First-principles data

formula  case  theory  remark  adsorption energy before reaction (negative if bound) [eV]  reaction energy (from the separated reactants to the separated products) [eV]  reaction energy (from the separated reactants to the adsorbed products, before desorption) [eV]  desorption energy of the gaseous product [eV]
α-cristobalite SiO2(101) slab with 4.9 single Si–OH groups per square nanometer of surface  reaction O-GeH3* + NH3 → O-GeH2(NH2)* + H2 (co-reactant's ligand exchange; following O-H* + Ge2H6 → O-GeH3* + GeH4; the grafted Ge is bonded to one O of the surface; GeH3 = germyl), 1.63 nm² cell  HSE06-D3(BJ)//r2SCAN+rVV10 with a CCSD(T) cluster correction  not checked against measurements  -0.63  -0.32  -0.39  0.07